- rock-salt mercury sulfide: DFT (PBEsol) (remark: doubtful) extinction coefficient k at 589 nm 0.700
- orthorhombic intermetallic Hf6CuZn5 (#71), (001) face, 13.8 Å thin film: r²SCAN+SOC density of states N(E) averaged over approximately EF ± 0.2 eV 0.737 states/eV per atom